Calculated properties

[HSE06] Ti(CO3)2 (001) in P21/c, outermost layer half a layer of O, subsurface Ti, from the bulk band edges: CBM depth below vacuum = 6.38 eV
[r²SCAN] half-Heusler TaRuSb (110), outermost layer TaRuSb, subsurface TaRuSb: vertical relaxation of surface tantalum (negative towards the centre of the slab) = -0.17 Å, vertical relaxation of surface ruthenium (negative towards the centre of the slab) = -0.14 Å, vertical relaxation of surface antimony (negative towards the centre of the slab) = 0.23 Å